| Compound | System | Functional | Modification-induced vacuum level shift, measured against the potential deep inside the slab [eV] |
|---|---|---|---|
| (001) surface of monoclinic WO3, bare at first, then loaded with 5.5 HF per nm² | 1.08 nm² slab cell | RPBE//r2SCAN+rVV10 | -0.01 |